Calculated properties

[PBEsol] (001)-oriented InScO₃ surface in C2/m, 19.7 Å film: ionization energy = 6.46 eV